First-principles data

| formula | space group | system | method | remark | on-site force constant of Mg along the softest direction [eV/Å²] | intermediate principal value of the onsite force-constant tensor Φ<sub>ii</sub> of the magnesium atom [eV/Å²] | largest eigenvalue of the on-site force-constant matrix of Mg [eV/Å²] |
|---|---|---|---|---|---|---|---|
| 4H-SiC | - | Mg substitutional on C, 4H structure, Mg displaced from the quasi-cubic C site on relaxation, defect charge +2, 2 unpaired spins | HSE06 hybrid DFT | its small supercell probably lowers the symmetry; from a small supercell, whose images affect the defect strongly | 6.4 | 6.4 | 19.1 |
| zinc-blende GeSi | F-43m | Mg on Ge's site, ordered model, neutral, 2 unpaired electrons | DFT (PBEsol) | rough, as its electronic state depends on the k-points | 5.8 | 5.8 | 7.9 |